1. SnHf2S4Se2 (Cm, no. 8): DFT (LDA) reciprocal of the direction-averaged inverse hole effective mass 0.936 m₀
2. La2GeCN4F2 (C2/m, no. 12): DFT-PBEsol reciprocal of the direction-averaged inverse hole effective mass 0.805 m₀, modulus of rigidity (Hill average) 34.19 GPa, Hill Young's modulus E_H 85.97 GPa, highest Γ-point phonon frequency of the simulation cell 1999 cm⁻¹, ν_H 0.257, polycrystalline longitudinal elastic wave velocity v_l 4.447 km/s
3. Al4InP4Sb (R3m, no. 160): vdW-DF-C09 reciprocal of the direction-averaged inverse hole effective mass 0.284 m₀
4. CdZnBe2Se4 (I-4, no. 82): DFT (r2SCAN) reciprocal of the direction-averaged inverse hole effective mass 0.364 m₀, highest Γ-point phonon frequency of the simulation cell 500.6 cm⁻¹, mixing enthalpy with respect to I-42d BeCdSe2 and I-42d BeZnSe2 10.68 meV per atom